At the DFT-PBEsol level, Sr2TeSeV4O16 (C2/m) (remark: doubtful: the cell and its end members may not have kept one structure) shows a formation energy referenced to the C2/m phases of SrTeV2O8 and SrSeV2O8 of 2.292 meV atom⁻¹.